| Compound | System | Functional | Remark | Result |
|---|---|---|---|---|
| one Li atom on a free-standing octahedral (1T) PtSe2 monolayer missing one Se atom from its upper face | at the top of the penetration barrier | r2SCAN+rVV10 | - | deformation energy of the sheet 0.67 eV |
| the gas-phase dissociative ionization e⁻ + IrCp(NH3) → IrCp + NH3⁺ + 2 e⁻ | - | PBE0-D3(BJ)//ωB97X-D3(BJ) | not checked against measurements | 0 K thermochemical threshold energy 11.62 eV |
| reaction CH3C(C)O* + O* → CH2C(C)O* + OH* on the Ru(10-15) surface | - | rev-vdW-DF2 | - | carbon-hydrogen distance in the activated complex (bond being broken) 1.47 Å; r(H···O) of the newly forming bond in the transition structure 1.19 Å; magnitude of the imaginary frequency at the transition state in the rigid-slab approximation 1273 cm-1; Bader charge on the adsorbate in the transition state (net) -1.52 e; zero-point vibrational energy correction to the forward reaction barrier -0.14 eV |
| clean Cu(111) | inhibitor layer of CF3COOH (bound by CF3COOH → C2O2F3* + ½ H2), surface cell area 1.48 nm² | optB88-vdW//r2SCAN+rVV10 | r2SCAN+rVV10 missed its lab check on layers' densities and losses | reaction energy per added molecule from 4 to 4.7 per nm² -0.88 eV; reaction energy per added molecule from 4.7 to 5.4 per nm² -0.67 eV; reaction energy per added molecule from 5.4 to 6.1 per nm² -0.85 eV; reaction energy per added molecule from 6.1 to 6.7 per nm² 2.45 eV |